| Compound | Space group | Theory | Repulsion by spin fluctuations μₛ |
|---|---|---|---|
| CaCo2B2 | I4/mmm, no. 139 | LDA | 0.03 |
| MgZrNi4 | F-43m | LDA | 0.10 |